Calculated properties

With r²SCAN, we obtain for GeSi (P-6m2) (sheared by +2.4% between the [0001] and [11-20] axes) a min. optical phonon freq. at Γ (imag. as negative) of 66.81 cm^-1.
With PET-OMat-S (machine-learned potential), we obtain for NiPdTi₄ (P4/mmm) a Voigt–Reuss–Hill shear modulus of 47.64 GPa, an E_VRH of 127.9 GPa, an elastic modulus C11 of 197.3 GPa, an elastic modulus C12 of 97.39 GPa, an elastic modulus C13 of 122.9 GPa and an elastic modulus C33 of 144.7 GPa.